## BaAg2SnS4 (I222)
r2SCAN meta-GGA results
mean Bader basin volume (Ag): 22.0 Å³
mean Bader basin volume (Ba): 27.2 Å³
mean Bader basin volume (Sn): 17.4 Å³
mean Bader basin volume (S): 28.6 Å³

## Mn4Co8GaSi3 (R-3m)
r2SCAN meta-GGA results
mean Bader basin volume (Mn): 9.6 Å³
mean Bader basin volume (Co): 11.4 Å³
mean Bader basin volume (Ga): 11.4 Å³
mean Bader basin volume (Si): 11.6 Å³

## Ba2AuIn12 (P4/nbm)
r2SCAN meta-GGA results
mean Bader basin volume (Ba): 29.4 Å³
mean Bader basin volume (Au): 26.7 Å³
mean Bader basin volume (In): 28.4 Å³

## Ag7ZnF12 (R-3)
r2SCAN meta-GGA results
mean Bader basin volume (Ag): 20.4 Å³
mean Bader basin volume (Zn): 8.2 Å³
mean Bader basin volume (F): 15.1 Å³

## MnNi7Bi2As2 (I4/mmm)
r2SCAN meta-GGA results
mean Bader basin volume (Mn): 10.5 Å³
mean Bader basin volume (Ni): 12.8 Å³
mean Bader basin volume (Bi): 24.2 Å³
mean Bader basin volume (As): 20.4 Å³

## YMg3Ni7Rh (R3m)
r2SCAN meta-GGA results
mean Bader basin volume (Y): 14.1 Å³
mean Bader basin volume (Mg): 5.8 Å³
mean Bader basin volume (Ni): 16.0 Å³
mean Bader basin volume (Rh): 21.4 Å³

## Sc3Mg2Hf2 (Cmmm)
r2SCAN meta-GGA results
mean Bader basin volume (Sc): 18.3 Å³
mean Bader basin volume (Mg): 22.6 Å³
mean Bader basin volume (Hf): 32.1 Å³

## Pt2AgB2 (I4/mmm)
r2SCAN meta-GGA results
mean Bader basin volume (Pt): 18.1 Å³
mean Bader basin volume (Ag): 16.2 Å³
mean Bader basin volume (B): 5.7 Å³

## Na2Cu(AsO4)(CO3) (P21/m)
r2SCAN meta-GGA results
mean Bader basin volume (Na): 8.5 Å³
mean Bader basin volume (Cu): 8.3 Å³
mean Bader basin volume (C): 3.3 Å³
mean Bader basin volume (As): 7.8 Å³
mean Bader basin volume (O): 16.1 Å³

## MgCrP2O7 (P21/c)
r²SCAN+U results
mean Bader basin volume (Mg): 5.1 Å³
mean Bader basin volume (Cr): 11.1 Å³
mean Bader basin volume (P): 2.7 Å³
mean Bader basin volume (O): 15.0 Å³

## LiScSi2O6 clinopyroxene (P21/c)
r2SCAN meta-GGA results
mean Bader basin volume (Li): 3.5 Å³
mean Bader basin volume (Sc): 8.3 Å³
mean Bader basin volume (Si): 2.7 Å³
mean Bader basin volume (O): 15.5 Å³

## MnFeAlSi (Pmmm)
r2SCAN meta-GGA results
mean Bader basin volume (Mn): 12.1 Å³
mean Bader basin volume (Fe): 13.4 Å³
mean Bader basin volume (Al): 6.0 Å³
mean Bader basin volume (Si): 17.8 Å³

## WMn4Ru (F-43m)
r2SCAN meta-GGA results
mean Bader basin volume (W): 16.0 Å³
mean Bader basin volume (Mn): 10.7 Å³
mean Bader basin volume (Ru): 16.6 Å³

## Co8Cu (I4/mmm)
r2SCAN meta-GGA results
mean Bader basin volume (Co): 10.9 Å³
mean Bader basin volume (Cu): 11.1 Å³

## Mg3Ag4Ga2 (C2/m)
r2SCAN meta-GGA results
mean Bader basin volume (Mg): 6.5 Å³
mean Bader basin volume (Ag): 24.9 Å³
mean Bader basin volume (Ga): 21.5 Å³

## NaLuP2S6 (P-1)
r2SCAN meta-GGA results
mean Bader basin volume (Na): 10.2 Å³
mean Bader basin volume (Lu): 14.2 Å³
mean Bader basin volume (P): 10.6 Å³
mean Bader basin volume (S): 29.5 Å³